Simulation summary

an As vacancy near the interface of HfO2 on GaAs(110), 7.1 Å into the GaAs from interface 1, the upper (110) face of GaAs against HfO2, at a site bonded to 4 Ga by HSE (remark: one site in one model; a metastable level; this method missed its lab check) => vertical level above valence band of GaAs (charge +3 to +2) 0.47 eV, relaxation energy after the vertical transition (charge +3 to +2) 0.39 eV, vertical level above valence band of GaAs (charge +2 to +3) -0.38 eV, relaxation energy after the vertical transition (charge +2 to +3) 0.46 eV, mass-weighted displacement ΔQ between the charge states (+3/+2) 5.0 amu^½ Å